Simulation summary

| compound | case | functional | remark | kinetic energy of the impinging particle at a simulation time of 0.8 fs [eV] | kinetic energy of the impinging particle at a simulation time of 5 fs [eV] | kinetic energy of the impinging particle at a simulation time of 9.2 fs [eV] | kinetic energy of the impinging particle at a simulation time of 13.4 fs [eV] | kinetic energy of the impinging particle at a simulation time of 17.6 fs [eV] | kinetic energy of the impinging particle at a simulation time of 21.7 fs [eV] |
|---|---|---|---|---|---|---|---|---|---|
| bare monoclinic HfO2(-111) slab | one impact of a neutral 50 eV Ar atom, incident at 75° from the normal, on a line that passes 0.52 Å from O at the top and 1.84 Å from Hf 0.9 Å below the top, slab at 0 K, depths below the host's highest atom, negative above it | r²SCAN molecular dynamics | one trajectory, not a mean | 50.02 | 50.03 | 50.04 | 50.02 | 50.01 | 50.04 |